Crystal & Symmetry & Functional & Bulk modulus K [GPa] \\
\hline
HfNiRhSi & P63mc & DFT (PBE) & 183 \\